First-principles data

Within ωB97M-V/SMD//B3LYP-D4 with no outer waters, [Cr(SO₄)₂(H₂O)₄]- (solvent: water) (octahedral, quartet, ligand bound by 2 sulfuryl O; ligand, in any protonation state: sulfate) is found to have a Wiberg bond order from Cr to the ligand's sulfuryl O of 0.44 and a Wiberg bond order between Cr and coordinated water of 0.35.